Task: estimate the DFT (PBEsol) result for the band of the wag of CH2 bonded to C and N (2 modes per cell) at the reacting site after the step O-H* + SiMe3(NC4H8) → O-SiMe2(NC4H8)* + CH4 on α-cristobalite SiO2(101) with 4.9 single silanols per nm² (1.6 nm² cell) (remark: not checked against measurements; the product may have lower forms).
Answer: infrared band strength per cell for out-of-plane polarisation 39 km/mol

Q: What does scalar-relativistic r²SCAN give for an isolated pair of neutral Os and Tl atoms (lowest electronic state found, positive if the Tl end is positive)?
A: The dipole moment at R = 1 Å is -2.38 D, the dipole moment at R = 1.1 Å is -3.28 D, the dipole moment at R = 1.2 Å is -0.52 D, the dipole moment at R = 1.3 Å is -2.46 D, the dipole moment at R = 1.4 Å is -1.82 D and the dipole moment at R = 1.5 Å is -1.14 D.